First-principles data

triclinic VCl5 (space group P-1); optB88-vdW//rev-vdW-DF2 (remark: not checked against measurements; has imaginary modes); harmonic free energy of formation at 200 °C (from solid V and Cl2 gas at 1 bar) -0.921 eV/atom; harmonic free energy of formation at 300 °C (from solid V and Cl2 gas at 1 bar) -0.858 eV/atom; harmonic free energy of formation at 400 °C (from solid V and Cl2 gas at 1 bar) -0.795 eV/atom
β-Ga2O3 (space group C2/m), Ga vacancy paired with F replacing O (VGa–FO), charge +1, spin 3/2, on the Ga site with 4 O at a mean 1.84 Å and the O site with 3 Ga at a mean 1.91 Å, about Cs symmetry, nucleus: F with 2 Ga at 1.96 Å, part of the defect, 3.06 Å from the atom with the most spin; PBEsol on HSE06 geometries (remark: the ground state is unsure); net spin on the atom (in its Voronoi cell) 0.003 electrons